First-principles data

TiSiN₂O [Cc, No. 9]; PET-OMAD-S (machine-learned potential); shear modulus (Hill average) 44.79 GPa; Young's modulus (Hill average) 116.7 GPa; Poisson's ratio (Hill average) 0.302; longitudinal speed of sound in a polycrystal 7.475 km/s; transverse speed of sound in a polycrystal 3.979 km/s; elastic Debye temperature 548.1 K
GdYO₂F₂ [C2/m, No. 12]; PBEsol; shear modulus (Hill average) 64.47 GPa; Young's modulus (Hill average) 167.7 GPa; highest zone-centre vibration of the computed cell 553.2 cm⁻¹; largest spin moment on one atom 6.859 μB; energy of mixing from GdOF and YOF in the R-3m structure 1.487 meV/atom; Poisson's ratio (Hill average) 0.301
titanium gold telluride (Ti₆AuTe₂) [P-62m, No. 189]; PET-OMAD-S (machine-learned potential); shear modulus (Hill average) 47.35 GPa; Young's modulus (Hill average) 126.3 GPa; elastic constant C11 200.2 GPa; elastic constant C12 88.35 GPa; elastic constant C13 103.3 GPa; elastic constant C33 151.6 GPa
intermetallic Mg₄Al [I4/m, No. 87]; PET-MAD-S 1.6 (machine-learned potential); shear modulus (Hill average) 20.99 GPa; Young's modulus (Hill average) 54.17 GPa; Poisson's ratio (Hill average) 0.290; longitudinal speed of sound in a polycrystal 6.026 km/s; transverse speed of sound in a polycrystal 3.276 km/s; elastic Debye temperature 393.9 K
lanthanum ruthenium indium carbide (LaRu₂In₂C) [P4/mmm, No. 123]; PET-OMAD-S (machine-learned potential); shear modulus (Hill average) 77.66 GPa; Young's modulus (Hill average) 195.8 GPa; elastic constant C11 268.6 GPa; elastic constant C12 108.1 GPa; elastic constant C13 84.33 GPa; elastic constant C33 174.4 GPa
potassium mercury indium bromide (KHgInBr₆) [P312, No. 149]; PET-OMat-S+D3(BJ) (machine-learned potential); shear modulus (Hill average) 4.27 GPa; Young's modulus (Hill average) 11.80 GPa; elastic constant C11 32.36 GPa; elastic constant C12 20.00 GPa; elastic constant C13 11.35 GPa; elastic constant C33 15.94 GPa
NaCa2SbO [P4/mmm]; PET-OMAD-S+D3(BJ) (machine-learned potential); shear modulus (Hill average) 49.05 GPa; Young's modulus (Hill average) 115.8 GPa; elastic constant C11 125.2 GPa; elastic constant C12 36.71 GPa; elastic constant C13 26.24 GPa; elastic constant C33 116.7 GPa
intermetallic V₄CrFe₃ [C2, No. 5]; MACE-MPA-0 (machine-learned potential); shear modulus (Hill average) 73.98 GPa; Young's modulus (Hill average) 195.8 GPa; highest zone-centre vibration of the computed cell 255.2 cm⁻¹; Poisson's ratio (Hill average) 0.324; longitudinal speed of sound in a polycrystal 6.269 km/s; transverse speed of sound in a polycrystal 3.201 km/s